Simulation summary

orthorhombic-phase Hf₀.₅Zr₀.₅O₂ with TiN(111) top and bottom electrodes, Zr atom (bonded to 4 O at 2.08 to 2.23 Å, 1 H at 2.17 Å and 1 Ti at 3.06 Å; bonded to the added H; 2.8 Å into the orthorhombic Hf0.5Zr0.5O2 from the electrode's outer plane that the polarization points towards) at interstitial H (1.8 Å into the orthorhombic Hf0.5Zr0.5O2 from the electrode's outer plane that the polarization points towards) in a stack
functional: PBEsol ΔSCF on r2SCAN geometries
remark: atoms' shifts narrowly missed their lab check; one small model of the interface; the stack's own moments are left out; a final state screened by an electron from the metal, up to 1 eV under the poorly screened one; the oxide's binding energies are probably too high
ΔE_B(Zr 3d) relative to ZrF₄ vapor (solid referred to the Fermi level, vapor to the vacuum level): -9.88 eV